Computed values

gaseous AlH(OH) (name: hydrido(hydroxo)aluminium) was studied in binary-encounter-Bethe (BEB) theory on Hartree-Fock orbitals with an ωB97M-V threshold (remark: not checked against measurements), where its peak total electron-impact ionization cross section equals 5.43 Å² and its electron energy at the peak of the ionization cross section equals 64 eV.
Within binary-encounter-Bethe (BEB) theory on Hartree-Fock orbitals with an ωB97M-V threshold, gaseous WF4 (name: tungsten tetrafluoride) (remark: not checked against measurements; Hartree-Fock's electronic state may differ from DFT's) is found to have a peak total electron-impact ionization cross section of 7.43 Å² and an electron energy at the peak of the ionization cross section of 116 eV.
gaseous SiEt4 (name: tetraethylsilane) was studied in binary-encounter-Bethe (BEB) theory on Hartree-Fock orbitals with an ωB97M-V threshold (remark: not checked against measurements), where its peak total electron-impact ionization cross section equals 25.9 Å² and its electron energy at the peak of the ionization cross section equals 72 eV.
Within binary-encounter-Bethe (BEB) theory on Hartree-Fock orbitals with an ωB97M-V threshold, gaseous CF3OH (name: trifluoromethanol) is found to have a peak total electron-impact ionization cross section of 5.81 Å².
gaseous GaH3 (name: gallium trihydride) was studied in binary-encounter-Bethe (BEB) theory on Hartree-Fock orbitals with an ωB97M-V threshold (remark: not checked against measurements), where its peak total electron-impact ionization cross section equals 4.51 Å² and its electron energy at the peak of the ionization cross section equals 66 eV.
Within binary-encounter-Bethe (BEB) theory on Hartree-Fock orbitals with an ωB97M-V threshold, gaseous Ni(CO) (name: carbonylnickel) (remark: not checked against measurements; its ionization threshold is unsure; Hartree-Fock's electronic state may differ from DFT's) is found to have a peak total electron-impact ionization cross section of 6.68 Å² and an electron energy at the peak of the ionization cross section of 112 eV.
gaseous AlF3 (name: aluminium trifluoride) was studied in binary-encounter-Bethe (BEB) theory on Hartree-Fock orbitals with an ωB97M-V threshold (remark: not checked against measurements; its ionization threshold is unsure), where its peak total electron-impact ionization cross section equals 4.90 Å² and its electron energy at the peak of the ionization cross section equals 117 eV.
Within binary-encounter-Bethe (BEB) theory on Hartree-Fock orbitals with an ωB97M-V threshold, gaseous Fe(C4H6)(CO) (name: (butadiene)(carbonyl)iron) (remark: not checked against measurements; Hartree-Fock's electronic state may differ from DFT's; spin-contaminated) is found to have a peak total electron-impact ionization cross section of 14.5 Å² and an electron energy at the peak of the ionization cross section of 85 eV.
gaseous Ru(PF3)2 (name: bis(trifluorophosphine)ruthenium) was studied in binary-encounter-Bethe (BEB) theory on Hartree-Fock orbitals with an ωB97M-V threshold (remark: not checked against measurements; Hartree-Fock's electronic state may differ from DFT's; a ground state's spin is unsure), where its peak total electron-impact ionization cross section equals 15.4 Å² and its electron energy at the peak of the ionization cross section equals 103 eV.
Within binary-encounter-Bethe (BEB) theory on Hartree-Fock orbitals with an ωB97M-V threshold, gaseous WF5(OH) (name: pentafluoro(hydroxo)tungsten) (remark: not checked against measurements; Hartree-Fock's electronic state may differ from DFT's) is found to have a peak total electron-impact ionization cross section of 9.32 Å² and an electron energy at the peak of the ionization cross section of 124 eV.
Within binary-encounter-Bethe (BEB) theory on Hartree-Fock orbitals with an ωB97M-V threshold, gaseous SiH(SiH3)2 (name: hydridobis(silyl)silicon) (remark: not checked against measurements) is found to have a peak total electron-impact ionization cross section of 12.9 Å² and an electron energy at the peak of the ionization cross section of 57 eV.
gaseous PH(NHMe)2 (name: bis(methylamino)phosphine) was studied in binary-encounter-Bethe (BEB) theory on Hartree-Fock orbitals with an ωB97M-V threshold (remark: not checked against measurements), where its peak total electron-impact ionization cross section equals 14.1 Å² and its electron energy at the peak of the ionization cross section equals 73 eV.